First-principles data

| Crystal | Space group | System | Functional | Remark | Result |
|---|---|---|---|---|---|
| SnS | - | freestanding sheet, in-plane ε$_{xx}$ = ε$_{yy}$ = +1.5% | r2SCAN | doubtful: it relaxed to a cell whose proportions differ from the given one's by over 8% | harmonic mean of the directional hole effective masses 0.940 m0; energy difference ΔE with respect to the unstrained lattice 2.053 meV atom⁻¹; avg. in-plane σ$_{2D}$ (tension > 0) 0.595 N/m |
| GaAl$_{2}$As$_{3}$ | Imm2, No. 44 | - | PBEsol | - | maximum first-shell bond length around gallium 2.467 Å |
| AgCl | Fm-3m | on the lattice of AgBr | PBE | - | mean nearest-neighbor separation 2.919 Å; mean distance between the chlorine site and the 6 closest atoms 2.919 Å |
| MnFePtPd$_{9}$ | P3m1, No. 156 | - | PBEsol | - | net spin moment 0.85 μB per atom |